GGA-PBEsol predicts that the Vac$_\text{Pt}^{×}$ defect (next to 7 Ni, 1 Pt and 5 Si) in Pt$_{2}$Ni$_{6}$GeSi$_{3}$ in Pm (24-atom cell) (remark: doubtful: the average over energy may be far from the value at the Fermi level itself, and can even change the other way) has a mean density of states in a window of roughly ±0.4 eV centred on E$_{F}$ of 0.393 states/eV per atom.
PBE+D3(BJ) predicts that ordered In$_{0.5}$Ga$_{0.5}$Se in R3m has an orientationally averaged effective hole mass (harmonic average) of 0.119 m_0, a G$_{VRH}$ of 16.94 GPa, a Young's modulus E in the Hill approximation of 42.53 GPa, an elastic stiffness coefficient c$_{11}$ of 75.71 GPa and an elastic stiffness coefficient c$_{12}$ of 21.60 GPa.
LDA predicts that a (111) film of MgAg3 (about 7 Å thick, with Ti for the outermost Mg) has a spin polarisation near the Fermi level of 58.55 % and a largest atomic spin magnetic moment of 1.467 μB.
GGA-PBEsol predicts that ordered Sn$_{0.0625}$Ge$_{0.0625}$Si$_{0.875}$ in Amm2 has a ΔE$_{mix}$ vs. Pmm2 GeSi$_{7}$ and Pmm2 SnSi$_{7}$ of 2.818 meV/atom.
GGA-PBEsol predicts that zinc-blende aluminum phosphide has a longitudinal sound speed in the polycrystalline material of 7.933 km/s, a transverse sound velocity v$_{t}$ of the polycrystalline aggregate of 4.404 km/s and an elastic Debye temperature θ$_{D}$ of 533.4 K. In experiments on AlP (F-43m), the Debye temperature is 687 K (300 K).
r²SCAN gives a (100) film of VReSi4 (about 8 Å thick ({001} on the underlying tetragonal axes), with Sn for the outermost Si) a WF of 4.85 eV.
r²SCAN gives the Cd$_{2}$ZnSSe$_{2}$ (100) surface in I$\bar{4}$m2 (4.2 Å film) an E$_{vac}$ − E$_{CBM}$ of 3.57 eV.
LDA predicts that Ti$_{3}$Nb$_{2}$Ru$_{5}$ in P2/m has a mean density of states in a window of roughly ±0.4 eV centred on E$_{F}$ of 0.842 states/eV per atom.
GGA-PBE predicts that the MgZnSSe (11$\bar{2}$0) surface in P3m1 (4.1 Å film) has an E$_{vac}$ − E$_{CBM}$ of 3.24 eV.
GGA-PBEsol predicts that the (100) surface of B19 WIr in Pmma (11.1 Å film) has an E$_{surf}$ of 3.03 J/m².
LDA gives the (11-20) surface of MgAl2 in P-3m1 (5.9 Å film) (remark: doubtful) a mean density of states in a window of roughly ±0.2 eV centred on E$_{F}$ of 0.497 states/eV per atom.
GGA-PBE predicts that PdAu in Pm$\bar{3}$m has a lattice parameter a of 3.218 Å, a ρ$_{calc}$ of 15.11 g/cm³, a mean nearest-neighbour (NN) spacing of 2.787 Å and a shortest interatomic distance of 2.787 Å.
HSE predicts that the C$_\text{Si}^{×}$ defect in ZrSiC$_{2}$ in R3m (28-atom cell) has a calculated largest E$_{g}$ near the Fermi energy of 1.576 eV and a calculated ε(lowest unoccupied) − ε(highest occupied) of 1.576 eV.
PET-OMAD-S (machine-learned potential) predicts that β-tin nitride has an average volume per atom of 16.6 Å^3/atom.
LDA gives 3C-SiC in F-43m a calculated E$_{g}$ of 1.31 eV. In the lab, it shows a band gap of 2.3 eV (3C, indirect).
SevenNet-l3i5 (machine-learned potential) predicts that Sr2HfSnO6 in I4/m (remark: without LO-TO splitting) has a highest-frequency Γ mode without LO–TO splitting of 775 cm^-1.